Simulation summary

Within HISS + one-dimensional multiphonon theory with HSE06 coupling, a substitutional strontium impurity at the hafnium site in monoclinic hafnium(IV) oxide (space group P2_1/c) (net spin 1 μB at charge +1 and 0 μB at charge 0, in a metastable form at charge 0) (remark: the host also self-traps holes; near or past the s-wave limit, so it only shows fast capture; such values missed their lab check badly, and real capture can be far faster) is found to have a σ_p (direct multiphonon, 300 K, q = 0) of 4.7e-14 cm².